Simulation summary

- triclinic Pb4Cd3S5Te2 (P1, #1), neutral vacancy on the S sublattice (V_S) (site 4 of 5), relative to the pure elements, supercell of 28 atoms: MACE-MPA-0 (machine-learned potential) E_form 1.83 eV
- hexagonal VCo7 (P-6m2, #187), substitutional Fe impurity at the Co site (Fe_Co) (site 2 of 3), 1/21 substitution: r²SCAN (remark: doubtful) density of electronic states g(E) within roughly 0.4 eV on either side of the Fermi level 0.828 states/eV per atom, electron spin polarization in an energy window around EF -62.27 %, net spin magnetization integrated over the cell 27.89 μ_B, highest spin magnetic moment among all atomic sites 2.722 μ_B
- MgMoF6 (C2/m), sheet, 2 layers: r2SCAN+D3(BJ)-ATM IP 6.58 eV
- rhombohedral Zr3TaC2N2 (R-3m, #166), neutral vacancy on the N sublattice (V_N), relative to the pure elements, supercell of 32 atoms: HSE06 (remark: doubtful: it includes the strain energy of another functional's geometry) E_form 3.05 eV
- hexagonal BaZnSi (P63/mmc, #194): BEEF-vdW (remark: doubtful: it includes the strain energy of another functional's geometry) ΔEf -0.39 eV atom⁻¹
- orthorhombic W3CrB4 (Imm2, #44), (100) surface plane, 4.6 Å thick layer: PBEsol density of electronic states g(E) within roughly 0.2 eV on either side of the Fermi level 0.666 states/eV per atom, electron spin polarization in an energy window around EF 1.28 %, highest spin magnetic moment among all atomic sites 1.004 μ_B
- monoclinic Nb2WSi4Ge2 (C2, #5): PET-OMAD-S (machine-learned potential) G_Hill 119.2 GPa, VRH Young's modulus 290.5 GPa, highest Γ-point phonon frequency of the simulation cell 391.7 cm-1, E_mix (ref. Nb2WSi6 and Nb2WGe6, both C222) 13.61 meV/atom, ν (Hill average) 0.219, polycrystalline longitudinal elastic wave velocity vl 6.439 km s⁻¹
- Sb4STe5 (C2/m), sheet, 1 layer: rSCAN IP 4.96 eV
- monoclinic Mg2ZnAl3Sb3Te3 (Cm, #8): HSE06 direction-averaged hole mass mh (harmonic mean) 0.230 m_e, E_mix (ref. ZnAlSbTe and MgAlSbTe, both R3m) 1.955 meV/atom
- trigonal Au4Ag5InSn2 (P3m1, #156), substitutional Zn impurity at the Sn site (Zn_Sn) (site 1 of 2), 1/8 substitution: PBEsol density of electronic states g(E) within roughly 0.4 eV on either side of the Fermi level 0.287 states/eV per atom
- orthorhombic PtAg2Hg2Cu3 (Pmmm, #47): r²SCAN cell volume per atom 15.7 Å^3/atom
- tetragonal ScMnPt2 (I4/mmm, #139): PBEsol ΔEf -0.76 eV atom⁻¹
- Ba2CuO3 (Immm), F substituting for O (next to 2 Cu), 1 in 15: SevenNet-l3i5 (machine-learned potential) energy of substitution -1.63 eV
- trigonal TaCo2P2 (P-3m1, #164), substitutional Cl impurity at the P site (Cl_P), 1/12 substitution: r²SCAN length of lattice vector a 3.591 Å, c-axis length 5.839 Å, mean distance between the dopant and its 4 nearest neighbours 2.202 Å, volume change per atom 0.661 %
- CoPtCu (I4mm), (100) surface, 4.0 Å film: HSE06 density of electronic states g(E) within roughly 0.2 eV on either side of the Fermi level 0.295 states/eV per atom, electron spin polarization in an energy window around EF -18.29 %, highest spin magnetic moment among all atomic sites 2.432 μ_B
- tetragonal Ca5Bi2O2 (P4/mmm, #123): r2SCAN50 calculated bandgap energy 3.66 eV